First-principles data

r2SCAN+rVV10 predicts that the reaction Hf-O + HBr → Hf-Br + H-O of one molecule with one Hf-O bond in a-HfAl₂O₅ (site: 2.07 Å Hf–O bond (typical), attacked Hf CN 7 (O), leaving O with 1 Al and 2 Hf neighbours at 109° and 114° to the bond, end point of the reaction) (remark: a learned potential made the glass; other bonds change too; the molecule splits at another bond first; the attacked bond doesn't fully break) has a partial charge of the attacked hafnium from Bader analysis of 2.61 e, a Bader charge on the leaving O atom of -1.43 e, a q_Bader(Br of the molecule) of -0.62 e and a transferred-H Bader charge of 0.66 e.
r2SCAN+rVV10 gives the reaction Hf-N + H2 → Hf-H + H-N of one molecule with one Hf-N bond in a-Hf₂Si₂O₅N₂ (at one 2.01 Å bond picked for a low transition state, with the attacked Hf bonded to 3 O and 2 N, and the leaving N to 4 Hf at angles of 96°, 103° and 151° to the bond, before the molecule comes) (remark: a learned potential made the glass) a partial charge of the attacked hafnium from Bader analysis of 2.42 e and a Bader charge on the leaving N atom of -1.72 e.